| formula | symmetry | method | result |
|---|---|---|---|
| PtTe | R-3m | r2SCAN+rVV10 | principal component of the electric field gradient at the tellurium site -19.4 ×10²¹ V/m²; electric field gradient asymmetry η at the tellurium nucleus 0.00 |
| Na3Gd(BO3)2 | P2_1/c, monoclinic | r2SCAN | paramagnetic Curie–Weiss temperature 0.062 K |
| post-perovskite magnesium metagermanate | - | r2SCAN | average partial charge on magnesium by Bader partitioning 1.77 e; average partial charge on germanium by Bader partitioning 2.52 e; average partial charge on oxygen by Bader partitioning -1.43 e |
| CeInSn2Br8 | P2/m, monoclinic | r2SCAN+U | electron effective mass along [101] 7.9 m0; effective mass mn* for electrons 4° away from [10−1] 45 m0 |
| KYP2O7 | P21/c | r2SCAN | effective mass mn* for electrons 15° away from [10−1] 0.54 m0; effective mass of electrons along the crystallographic b axis 0.56 m0; effective mass mn* for electrons 7° away from [101] 0.61 m0 |
| MoCuP2 | P63/mmc | r2SCAN | absorptive part ε2 of the interband dielectric function averaged from 800 to 2500 nm 20 |
| Sr8AuSb5 | I-4, tetragonal | r2SCAN+rVV10 | m* of holes parallel to the (001) plane 1.1 m0; mh* along c 1.3 m0 |
| Rb3CmF8 | I4/mmm, tetragonal | r2SCAN | convex hull distance ΔE_hull 2 meV atom⁻¹; cohesive energy 4.10 eV atom⁻¹; theoretical density 4.74 g/cm3; total moment μ_tot 5 μB per formula unit; E_form (SOC) -3.051 eV atom⁻¹ |
| EuAlSn | P6_3/mmc, hexagonal | r2SCAN | number of electrons in occupied 5s states per Sn atom 1.2; centroid of the occupied Sn 5s PDOS (EF = 0) -7.97 eV; number of electrons in occupied 5p states per Sn atom 2.9; centroid of the occupied Sn 5p PDOS (EF = 0) -2.65 eV |
| CmTlPo2 | R-3m, rhombohedral | r2SCAN+rVV10 shifted to the HSE06 gap | static index of refraction (electronic only) 3.34; ion-clamped dielectric constant 11.2; refractive index at 589 nm 4.16; birefringence in the long-wavelength limit 0.050; optical birefringence at 589 nm 0.529; absorption threshold for vertical transitions at α = 1 μm⁻¹ 1.61 eV |
| YScCTe | P6_3mc, hexagonal | r2SCAN | unscreened intraband plasma energy 2.04 eV; unscreened plasma energy (minimum over polarisation directions) 1.38 eV; lowest plasmon energy ħω_pl 0.63 eV; transparency window width above the plasmon energy 0.00 eV; percentage of solar radiation absorbed by an opaque slab 63 %; visible transmittance T_vis at a film thickness of 10 nm 36 % |
| Ba2TaMoN5 | Cmc21 | r2SCAN shifted to the HSE06 gap | theoretical absorption onset relative to the band gap 0.28 eV; absorption threshold for vertical transitions at α = 10 μm⁻¹ 3.27 eV; direct-transition absorption coefficient α(589 nm) 0.00 per μm; ideal solar cell efficiency for a 0.5 μm thick absorber with direct absorption only 8.2 % |
| Cs2Mo3O9(TeO3) | P6_3, hexagonal | r2SCAN shifted to the HSE06 gap | ordinary index no at 589 nm (E ⊥ c) 2.19; n (E ∥ c, λ = 589 nm) 2.18 |
| full-Heusler Rh2HfAl | - | r2SCAN | Rh 4d projected DOS at the Fermi level (states/eV per Rh atom) 0.85; Hf 5d projected DOS at the Fermi level (states/eV per Hf atom) 0.42; Al 3p projected DOS at the Fermi level (states/eV per Al atom) 0.46 |
| Ca3MgAu4 | P4/mmm, tetragonal | r2SCAN | ε2^inter(0.5 eV) 52; ε2^inter(0.75 eV) 20; ε2^inter(1 eV) 12; ε2^inter(1.25 eV) 12; ε2^inter(1.5 eV) 7.0; ε2^inter(2 eV) 10 |
| IrSbP | P21/c | r2SCAN | conduction-band effective mass at 10° from the c axis 1.2 m0; effective mass of electrons along the crystallographic b axis 1.3 m0; mn* at 10° to the bc-plane normal 1.7 m0 |
| C12H8O4N2 | P-1, triclinic | r2SCAN+rVV10 | principal component of the electric field gradient at the nitrogen site -9.91 ×10²¹ V/m²; electric field gradient asymmetry η at the nitrogen nucleus 0.28; absolute value of the nuclear quadrupole coupling constant of nitrogen 4.90 MHz; highest NQR transition frequency for N 4.02 MHz |
| Y4PuSe5 | Immm, orthorhombic | r2SCAN | maximum ρλ over the transport axes 22.8 ×10⁻¹⁶ Ω m² |
| La2AgAu | Pmn2_1, orthorhombic | r2SCAN | number of electrons in occupied 5d states per Au atom 9.5; centroid of the occupied Au 5d PDOS (EF = 0) -4.98 eV |
| GaTaOBr4 | C2, monoclinic | r2SCAN+rVV10 | absolute value of the nuclear quadrupole coupling constant of tantalum 4941 MHz; highest NQR transition frequency for Ta 1059 MHz; principal component of the electric field gradient at the oxygen site -1.20 ×10²¹ V/m²; electric field gradient asymmetry η at the oxygen nucleus 0.07; absolute value of the nuclear quadrupole coupling constant of oxygen 0.745 MHz; highest NQR transition frequency for O 0.223 MHz |
| HfZrZn2In | Amm2, orthorhombic | r2SCAN | elastic stiffness constant C11 166 GPa; elastic stiffness constant C12 90.0 GPa; elastic stiffness constant C13 74.2 GPa; elastic stiffness constant C22 189 GPa; elastic stiffness constant C23 69.1 GPa; elastic stiffness constant C33 201 GPa |
| CsInPo2 | I4/mcm, tetragonal | r2SCAN | r²SCAN energy gap without spin-orbit interaction 1.13 eV |
| CsAuBr6 | P-1 | r2SCAN+rVV10 | CBM effective mass 1.30 m0 |
| Ta6RuGa | Pm-3, cubic | r2SCAN | DOS at EF 0.58 per eV per atom |